DFT results

cubic ordered KTa0.5Nb0.5O3 in Fm-3m | DFT-PBEsol | formation energy -2.70 eV per atom
orthorhombic ordered HfNiGe0.5Si0.5 in Pmn2_1 | DFT-PBE (remark: doubtful: it includes the strain energy of another functional's geometry) | formation energy -0.79 eV per atom